DFT results

1. interstitial C near the interface of amorphous Al2O3 on amorphous InGa3Zn2O8, 0.8 Å into the amorphous InGa3Zn2O8 from interface 2, bonded to 1 Ga + 2 O at charge +2, bonded to 1 Ga + 1 In + 1 O at charge 0: TASK (remark: one site in one model; the glass itself may hold the carrier; includes a wider rearrangement of the stack; the same calculation in HSE06 missed its lab check) Et − Ev (+2/0), a-InGa3Zn2O8 2.63 eV